Computed values

With r²SCAN, we obtain for the (010) facet of AuCuNi3Sn2 [Cm] (7.8 Å thick layer) a work function of 4.63 eV.
With r²SCAN, we obtain for the (110) facet of ZrInSn2 [P4/mmm] (5.5 Å thick layer) a work function of 4.30 eV.
With vdW-DF3-opt2, we obtain for a (11-20) surface slab of Cs3Rb3Bi2 (approximately 10 Å thick, with Na on the outermost Cs sites) a work function of 2.39 eV.
Calculations on the (10-11) facet of MgFe6Ge6 [P6/mmm] (7.5 Å thick layer) with GGA-PBEsol yield a work function of 4.70 eV.
Calculations on the (110) facet of CaScHf2N4 [Imma] (11.4 Å thick layer) with HISS (remark: doubtful) yield a work function of 1.52 eV.
Calculations on the (10-10) surface of NiCu2Zn3 [P-3m1] (3.5 Å film) with r2SCAN+rVV10 yield a work function of 4.02 eV.
With r²SCAN, we obtain for the (110) facet of Rb2Ni3S4 [Fmmm] (10.0 Å thick layer) a work function of 3.91 eV.
Calculations on the (101) surface of Au8Al [I4/mmm] (14.4 Å film) with HSEsol yield a work function of 4.98 eV.
Calculations on the (110) facet of TaMnRuGa [F-43m] (4.3 Å thick layer) with PBEsol+SOC yield a work function of 4.52 eV.
With HSE06, we obtain for the (100) facet of Ti2Al [Pnma] (10.2 Å thick layer) a work function of 3.76 eV.
Calculations on the (110) facet of Pt5Cu [P4/mmm] (3.9 Å thick layer) with GGA-PBEsol yield a work function of 5.73 eV.
Calculations on the (11-20) facet of Mg2LaZn2Sn2 [R-3m] (11.7 Å thick layer) with r²SCAN yield a work function of 3.76 eV.
Calculations on the (100) facet of LaIr2Ge2 [P4/nmm] (8.5 Å thick layer) with LDA yield a work function of 4.26 eV.
With LDA, we obtain for the (101) surface of gamma-ZrH [P42/mmc] (10.8 Å film) a work function of 4.36 eV.
With r²SCAN, we obtain for the (11-20) facet of Sr2NiGe [R3m] (4.2 Å thick layer) a work function of 2.75 eV.
Calculations on the (110) facet of HfZrAg2 [P4mm] (4.8 Å thick layer) with WC yield a work function of 3.81 eV.
With rVV10+SOC, we obtain for a (0001) film of CoCu4 (about 10 Å thick ({111} on the underlying cubic axes)) a work function of 5.07 eV.
Calculations on the (10-10) facet of Ca2MgIn6 [P-3m1] (11.1 Å thick layer) with HSE06 yield a work function of 3.51 eV.
Calculations on the (100) facet of SrZnGa2Sn [Imm2] (8.9 Å thick layer) with PBEsol+D3(BJ) yield a work function of 3.89 eV.
With rMS-RPBEl, we obtain for a sheet of ZrTaSn2Se8 [P2/m] (2 layers) (remark: doubtful: the cells may differ in a second way, such as a distortion that only some of them made, so their differences needn't come from the stated change) a work function of 5.35 eV.
With HSE06, we obtain for the (101) facet of Ti5Ga3 [I4/mcm] (4.4 Å thick layer) a work function of 3.90 eV.
Calculations on a (0001) film of MgGa2 (about 10 Å thick, with Al for the outermost Ga) with LDA yield a work function of 4.32 eV.
With r²SCAN, we obtain for the (010) facet of MnIr5 [Cmmm] (22.7 Å thick layer) (remark: doubtful) a work function of 5.32 eV.
With GGA-PBEsol, we obtain for the (100) surface of Sc2ZrO [Cmmm] (4.8 Å film) a work function of 3.44 eV.